Computed values

rev-vdW-DF2 run on the reaction Mo((CH3)3CN)2Cl2(g) + 1/2 CH3OH(g) → Mo(s) + 2 CH3C(CH3)NH(g) + C2H4(g) + 1/2 CO(g) + 2 HCl(g) (remark: this method missed its lab check, putting depositions too far uphill) finished: reaction energy (electronic) = 4.06 eV, reaction free energy at 200 °C with each gas at 1 bar = 0.70 eV, reaction free energy at 300 °C with each gas at 1 bar = 0.08 eV, reaction free energy at 400 °C with each gas at 1 bar = -0.53 eV
r2SCAN+rVV10//rev-vdW-DF2 run on reaction Ni(PF3)4(g) + SiH3CH3(g) → NiSi(s) + 4 PF3(g) + H2(g) + CH4(g) (remark: this method missed its lab check, putting depositions too far uphill) finished: reaction energy (electronic) = 1.24 eV, reaction free energy at 200 °C with each gas at 1 bar = -1.69 eV, reaction free energy at 300 °C with each gas at 1 bar = -2.24 eV, reaction free energy at 400 °C with each gas at 1 bar = -2.79 eV
r2SCAN+rVV10//rev-vdW-DF2 run on reaction RhH(PF3)4(g) + 9/4 O2(g) → Rh(s) + 4 POF3(g) + 1/2 H2O(g) (remark: this method missed its lab check, putting depositions too far uphill) finished: reaction energy (electronic) = -10.97 eV, reaction free energy at 200 °C with each gas at 1 bar = -11.51 eV, reaction free energy at 300 °C with each gas at 1 bar = -11.64 eV, reaction free energy at 400 °C with each gas at 1 bar = -11.75 eV
optB88-vdW//rev-vdW-DF2 run on reaction 3 RhCl(PF3)2(g) + 11/6 Si3H8(g) → Rh3Si4(s) + 6 PF3(g) + 3/2 SiCl2(g) + 22/3 H2(g) (remark: this method missed its lab check, putting depositions too far uphill) finished: reaction energy (electronic) = -5.95 eV, reaction free energy at 200 °C with each gas at 1 bar = -12.26 eV, reaction free energy at 300 °C with each gas at 1 bar = -13.42 eV, reaction free energy at 400 °C with each gas at 1 bar = -14.57 eV
RPBE//rev-vdW-DF2 run on reaction Ta(CH3O)5(g) + 3 Al(CH3)3(g) → Al3Ta(s) + 3/2 CH3OH(g) + 7/2 CO(g) + 9 CH4(g) (remark: this method missed its lab check, putting depositions too far uphill) finished: reaction energy (electronic) = 0.63 eV, reaction free energy at 200 °C with each gas at 1 bar = -5.11 eV, reaction free energy at 300 °C with each gas at 1 bar = -6.22 eV, reaction free energy at 400 °C with each gas at 1 bar = -7.30 eV
RPBE//rev-vdW-DF2 run on the reaction Mo(N(CH3)2)4(g) + 2 SiH4(g) → MoSi2(s) + 4 CH3NCH2(g) + 6 H2(g) (remark: this method missed its lab check, putting depositions too far uphill) finished: reaction energy (electronic) = 0.94 eV, reaction free energy at 200 °C with each gas at 1 bar = -4.23 eV, reaction free energy at 300 °C with each gas at 1 bar = -5.14 eV, reaction free energy at 400 °C with each gas at 1 bar = -6.07 eV
rev-vdW-DF2 run on reaction Ni(acac)2(g) + Si2H6(g) → NiSi2(s) + 3 C2H2(g) + 4 CO(g) + 7 H2(g), acac: acetylacetonate (remark: this method missed its lab check, putting depositions too far uphill) finished: reaction energy (electronic) = 11.82 eV, reaction free energy at 200 °C with each gas at 1 bar = 2.36 eV, reaction free energy at 300 °C with each gas at 1 bar = 0.70 eV, reaction free energy at 400 °C with each gas at 1 bar = -0.97 eV
rev-vdW-DF2 run on reaction RuCp2(g) + CH3CH(CH3)OH(g) → Ru(s) + 2 CpH(g) + CH3C(CH2)OH(g) (remark: this method missed its lab check, putting depositions too far uphill) finished: reaction energy (electronic) = 1.24 eV, reaction free energy at 200 °C with each gas at 1 bar = 0.20 eV, reaction free energy at 300 °C with each gas at 1 bar = 0.00 eV, reaction free energy at 400 °C with each gas at 1 bar = -0.19 eV
optB88-vdW//rev-vdW-DF2 run on the reaction Sc(Me-amd)3(g) + 3 Al(C2H5)3(g) → Al3Sc(s) + 3 CH3CHNCH3(g) + 9 C2H4(g) + 3 HCN(g) + 6 H2(g), Me-amd: N,N'-dimethylacetamidinate (remark: this method missed its lab check, putting depositions too far uphill) finished: reaction energy (electronic) = 16.32 eV, reaction free energy at 200 °C with each gas at 1 bar = 3.43 eV, reaction free energy at 300 °C with each gas at 1 bar = 1.16 eV, reaction free energy at 400 °C with each gas at 1 bar = -1.10 eV
optB88-vdW//rev-vdW-DF2 run on reaction 2 Ni(acac)2(g) + SiCl4(g) + 16 H2(g) → Ni2Si(s) + 10 C2H4(g) + 4 HCl(g) + 8 H2O(g), acac: acetylacetonate (remark: this method missed its lab check, putting depositions too far uphill) finished: reaction energy (electronic) = 3.26 eV, reaction free energy at 200 °C with each gas at 1 bar = 0.62 eV, reaction free energy at 300 °C with each gas at 1 bar = -0.27 eV, reaction free energy at 400 °C with each gas at 1 bar = -1.11 eV
optB88-vdW//rev-vdW-DF2 run on the reaction 7 AlH3(N(CH3)3)(g) + Ti(CH3)Cl3(g) → Al3Ti(s) + AlH2(CH3)(g) + 3 AlH2Cl(g) + 7 N(CH3)3(g) + 13/2 H2(g) (remark: this method missed its lab check, putting depositions too far uphill) finished: reaction energy (electronic) = 3.38 eV, reaction free energy at 200 °C with each gas at 1 bar = -3.10 eV, reaction free energy at 300 °C with each gas at 1 bar = -4.33 eV, reaction free energy at 400 °C with each gas at 1 bar = -5.56 eV
r2SCAN+rVV10//rev-vdW-DF2 run on the reaction 1/2 [CoCl2]2(g) + SiCl4(g) + 3 H2(g) → CoSi(s) + 6 HCl(g) (remark: this method missed its lab check, putting depositions too far uphill) finished: reaction energy (electronic) = 1.93 eV, reaction free energy at 200 °C with each gas at 1 bar = 0.98 eV, reaction free energy at 300 °C with each gas at 1 bar = 0.77 eV, reaction free energy at 400 °C with each gas at 1 bar = 0.58 eV
r2SCAN+rVV10//rev-vdW-DF2 run on reaction Ir(C2H4)2(acac)(g) → Ir(s) + 2 C2H4(g) + 3/2 C2H2(g) + 2 CO(g) + 2 H2(g), acac: acetylacetonate (remark: this method missed its lab check, putting depositions too far uphill) finished: reaction energy (electronic) = 7.11 eV, reaction free energy at 200 °C with each gas at 1 bar = 1.66 eV, reaction free energy at 300 °C with each gas at 1 bar = 0.69 eV, reaction free energy at 400 °C with each gas at 1 bar = -0.28 eV
r2SCAN+rVV10//rev-vdW-DF2 run on reaction 1/2 [Al(N(CH3)2)3]2(g) + RhCp(CO)2(g) → RhAl(s) + CpH(g) + 3 CH3NCH2(g) + 2 CO(g) + H2(g) (remark: this method missed its lab check, putting depositions too far uphill) finished: reaction energy (electronic) = 4.96 eV, reaction free energy at 200 °C with each gas at 1 bar = 0.33 eV, reaction free energy at 300 °C with each gas at 1 bar = -0.50 eV, reaction free energy at 400 °C with each gas at 1 bar = -1.34 eV
optB88-vdW//rev-vdW-DF2 run on reaction of gaseous NbI₅ with 13/2 SiH₃Cl(g) to give solid NbSi₂, 5/4 SiI₄(g), 13/4 SiH₂Cl₂(g) and 13/2 H₂(g) (remark: this method missed its lab check, putting depositions too far uphill) finished: reaction energy (electronic) = -1.66 eV, reaction free energy at 200 °C with each gas at 1 bar = -3.36 eV, reaction free energy at 300 °C with each gas at 1 bar = -3.67 eV, reaction free energy at 400 °C with each gas at 1 bar = -3.99 eV
RPBE//rev-vdW-DF2 run on the reaction 14/3 RhAl(s) + [RhCl(PF3)2]2(g) → 4 AlF3(s) + 28/9 Rh2P(s) + 4/9 RhP2(s) + 1/3 [AlCl3]2(g) (remark: this method missed its lab check, putting depositions too far uphill) finished: reaction energy (electronic) = -15.19 eV, reaction free energy at 200 °C with each gas at 1 bar = -13.78 eV, reaction free energy at 300 °C with each gas at 1 bar = -13.49 eV, reaction free energy at 400 °C with each gas at 1 bar = -13.19 eV
rev-vdW-DF2 run on reaction 2 NiAl(s) + Al(C2H5)3(g) → Ni2Al3(s) + 9/4 C(s) + 15/4 CH4(g) (remark: this method missed its lab check, putting depositions too far uphill) finished: reaction energy (electronic) = -2.68 eV, reaction free energy at 200 °C with each gas at 1 bar = -4.12 eV, reaction free energy at 300 °C with each gas at 1 bar = -4.39 eV, reaction free energy at 400 °C with each gas at 1 bar = -4.65 eV
RPBE//rev-vdW-DF2 run on the reaction Ir(EtCp)(cod)(g) + SiCl4(g) + 9/2 H2(g) → IrSi(s) + cyclo[C(CHCH3)CHCHCHCH](g) + 2 C2H4(g) + C2H2(g) + 2 CH4(g) + 4 HCl(g), cod: 1,5-cyclooctadiene (remark: this method missed its lab check, putting depositions too far uphill) finished: reaction energy (electronic) = 2.16 eV, reaction free energy at 200 °C with each gas at 1 bar = -1.22 eV, reaction free energy at 300 °C with each gas at 1 bar = -1.93 eV, reaction free energy at 400 °C with each gas at 1 bar = -2.63 eV
r2SCAN+rVV10//rev-vdW-DF2 run on the reaction 2 IrSi(s) + Si2Cl6(g) → 1/2 Ir4Si5(s) + 3/2 SiCl4(g) (remark: not checked against measurements) finished: reaction energy (electronic) = -0.44 eV, reaction free energy at 200 °C with each gas at 1 bar = -0.66 eV, reaction free energy at 300 °C with each gas at 1 bar = -0.70 eV, reaction free energy at 400 °C with each gas at 1 bar = -0.73 eV
rev-vdW-DF2 run on reaction Co(acac)2(g) + AlI3(g) → CoAl(s) + 2 CH3CHCH2(g) + 11/3 CO(g) + 3/2 I2(g) + 1/3 CH4(g) + 1/3 H2O(g), acac: acetylacetonate (remark: this method missed its lab check, putting depositions too far uphill) finished: reaction energy (electronic) = 5.90 eV, reaction free energy at 200 °C with each gas at 1 bar = 1.13 eV, reaction free energy at 300 °C with each gas at 1 bar = 0.22 eV, reaction free energy at 400 °C with each gas at 1 bar = -0.67 eV
RPBE//rev-vdW-DF2 run on reaction 5/2 TiAl(s) + TiF4(g) → 7/6 Ti3Al(s) + 4/3 AlF3(s) (remark: this method missed its lab check, putting depositions too far uphill) finished: reaction energy (electronic) = -0.80 eV, reaction free energy at 200 °C with each gas at 1 bar = 0.34 eV, reaction free energy at 300 °C with each gas at 1 bar = 0.56 eV, reaction free energy at 400 °C with each gas at 1 bar = 0.78 eV
optB88-vdW//rev-vdW-DF2 run on reaction Ti(N(CH3)2)4(g) + 3 SiH3Cl(g) → TiSi2(s) + SiHCl3(g) + 4 CH3NCH2(g) + 6 H2(g) (remark: this method missed its lab check, putting depositions too far uphill) finished: reaction energy (electronic) = 4.91 eV, reaction free energy at 200 °C with each gas at 1 bar = -0.07 eV, reaction free energy at 300 °C with each gas at 1 bar = -0.94 eV, reaction free energy at 400 °C with each gas at 1 bar = -1.82 eV
RPBE//rev-vdW-DF2 run on reaction Ir(C2H4)2Cp(g) + 2 Al(CH3)3(g) → IrAl(s) + AlCp(g) + 7/2 C2H4(g) + 3 CH4(g) (remark: this method missed its lab check, putting depositions too far uphill) finished: reaction energy (electronic) = -2.02 eV, reaction free energy at 200 °C with each gas at 1 bar = -4.55 eV, reaction free energy at 300 °C with each gas at 1 bar = -5.05 eV, reaction free energy at 400 °C with each gas at 1 bar = -5.54 eV
optB88-vdW//rev-vdW-DF2 run on reaction Cu(P(CH3)3)(acac)(g) + 3 Al(CH3)3(g) → CuAl2(s) + Al(acac)(CH3)2(g) + P(CH3)3(g) + 7/16 CH2CCHCCH(g) + 77/16 CH4(g), acac: acetylacetonate (remark: this method missed its lab check, putting depositions too far uphill) finished: reaction energy (electronic) = -3.11 eV, reaction free energy at 200 °C with each gas at 1 bar = -4.29 eV, reaction free energy at 300 °C with each gas at 1 bar = -4.54 eV, reaction free energy at 400 °C with each gas at 1 bar = -4.77 eV
r2SCAN+rVV10//rev-vdW-DF2 run on the reaction 3 CoSi(s) + Si3H8(g) → 3 CoSi2(s) + 4 H2(g) (remark: not checked against measurements) finished: reaction energy (electronic) = -1.46 eV, reaction free energy at 200 °C with each gas at 1 bar = -2.92 eV, reaction free energy at 300 °C with each gas at 1 bar = -3.19 eV, reaction free energy at 400 °C with each gas at 1 bar = -3.47 eV
RPBE//rev-vdW-DF2 run on the reaction 2 RuH2(PF3)4(g) + 9 SiH2Cl2(g) → Ru2Si3(s) + 6 SiHCl3(g) + 8 PF3(g) + 8 H2(g) (remark: this method missed its lab check, putting depositions too far uphill) finished: reaction energy (electronic) = 0.32 eV, reaction free energy at 200 °C with each gas at 1 bar = -7.23 eV, reaction free energy at 300 °C with each gas at 1 bar = -8.63 eV, reaction free energy at 400 °C with each gas at 1 bar = -10.03 eV